crystal & symmetry & system & functional & result \\
\hline
PdZr2Sb3 & #115 & +3% biaxial strain in (001), no Poisson relaxation & DFT-PBEsol & frequency of the lowest Γ-point optical mode (negative values denote imaginary frequencies) 55.90 1/cm \\
Zn4ScSr & #47 & at the lattice parameters of CaScZn4 & PET-OMat-S (machine-learned potential) & frequency of the lowest Γ-point optical mode (negative values denote imaginary frequencies) 82.58 1/cm \\
chalcopyrite cadmium germanium diarsenide & - & [110] axis strained uniaxially by +3% & DFT (r2SCAN) & frequency of the lowest Γ-point optical mode (negative values denote imaginary frequencies) 47.11 1/cm \\
Ca3AsBrCl2 & P4/mmm & on the lattice of Ca3SbBrCl2 & r2SCAN+D4 & frequency of the lowest Γ-point optical mode (negative values denote imaginary frequencies) 44.07 1/cm; mean clamped-ion dielectric constant 4.067; polarization-averaged long-wavelength refractive index 2.017; extraordinary minus ordinary refractive index -0.044 \\
magnesium boronitride & #123 & - & rVV10 & frequency of the lowest Γ-point optical mode (negative values denote imaginary frequencies) 148.4 1/cm \\
WRuCoNi & Pmmm & - & DFT (r2SCAN) & frequency of the lowest Γ-point optical mode (negative values denote imaginary frequencies) 136.1 1/cm \\
GaPt2Sc & #139 & - & DFT-PBEsol & frequency of the lowest Γ-point optical mode (negative values denote imaginary frequencies) 86.42 1/cm; phonon-limited in-plane resistivity ρab at room temperature 47.94 micro-ohm cm; ρc (phonon-limited, 300 K) 23.41 micro-ohm cm; electron-phonon interaction constant lambda 0.190; electron mean free path at room temperature 13.27 nm \\
CuMo & #51 & - & DFT-PBEsol & frequency of the lowest Γ-point optical mode (negative values denote imaginary frequencies) -79.40 1/cm \\
B5AlN4As2 & P3m1 & - & DFT (r2SCAN) & frequency of the lowest Γ-point optical mode (negative values denote imaginary frequencies) 74.75 1/cm \\
Al2GaP2Sb & #119 & (001) biaxial strain, ε = +1% & DFT-PBEsol & frequency of the lowest Γ-point optical mode (negative values denote imaginary frequencies) 71.73 1/cm; lattice thermal conductivity (κxx + κyy + κzz)/3 at room temperature 23.07 W/m·K; κL perpendicular to c at room temperature 27.01 W/m·K; Tr(κL)/3 at room temperature with zero isotopic mass variance 23.65 W/m·K \\
Ca2O2Cl3 & #12 & uniaxial [100] strain of -3%, laterally clamped & DFT-PBEsol & frequency of the lowest Γ-point optical mode (negative values denote imaginary frequencies) 89.71 1/cm \\
AlHf2Si2 & #71 & - & hybrid DFT (HSE06) & frequency of the lowest Γ-point optical mode (negative values denote imaginary frequencies) 95.86 1/cm \\
BSi2As & #122 & (001) biaxial strain, ε = +1.5% & DFT-PBEsol & frequency of the lowest Γ-point optical mode (negative values denote imaginary frequencies) 143.6 1/cm \\
BiZr2NaTe2 & #166 & - & hybrid DFT (HSE06) & frequency of the lowest Γ-point optical mode (negative values denote imaginary frequencies) 72.09 1/cm \\
ZnCd3S3Te & #6 & - & MACE-MPA-0+D3(BJ) (machine-learned potential) & frequency of the lowest Γ-point optical mode (negative values denote imaginary frequencies) 36.47 1/cm \\
Ga2Sr3Se6 & #139 & - & SevenNet-0 (machine-learned potential) & frequency of the lowest Γ-point optical mode (negative values denote imaginary frequencies) 19.73 1/cm \\